DFT results

Task: estimate the HSE06 on r2SCAN geometries result for a Zn atom (bonded to 4 O at 1.91 to 2.09 Å) in reduced-density amorphous InGaZnO₄ (ρ = 4.75 g cm⁻³) (pristine, quenched model 7) (remark: such values missed their lab check; a learned potential made the glass; the sign means little, as η is near 1).
Answer: ⁶⁷Zn quadrupole coupling constant (C_Q) 24.8 MHz